Simulation summary

DFT (PBEsol) gives V2IrC [R3m, #160] (+0.5% uniaxial strain along [11-20]) a theoretical band gap of 0.00 eV. HSE06 hybrid DFT predicts that In2PBi [R3m, #160] has a theoretical band gap of 0.00 eV. HSE06 hybrid DFT predicts that AlAu [P-6m2] (1 + 1 superlattice) has a theoretical band gap of 0.00 eV. In experiments on AlAu (phase not stated), the band gap is 0 eV (metallic, no gap). HSE06 hybrid DFT predicts that Ga7P2As4Sb [R3m, #160] has a theoretical band gap of 0.59 eV. r2SCAN+SOC predicts that Ga3B2NAs4 [R3m] has a theoretical band gap of 0.00 eV. r2SCAN meta-GGA predicts that CdAlNO [Pmc21, #26] (on the lattice of ZnAlNO) has a theoretical band gap of 1.68 eV. v2-sregTM predicts that Zr2VRe [R-3m] has a theoretical band gap of 0.00 eV. SG4 predicts that MgRhCu2 [I4/mmm, #139] has a theoretical band gap of 0.00 eV.